- Mg3Ir2PtIn3 (space group P-62m), (10-10) surface, 19.7 Å film: r²SCAN DOS within ~0.2 eV of E$_F$ 0.389 states/eV per atom
- (110)-oriented tetragonal Al$_3$Cu$_2$Rh surface (space group P4/mmm), film thickness 10.7 Å: r2SCAN+SOC DOS within ~0.2 eV of E$_F$ 0.322 states/eV per atom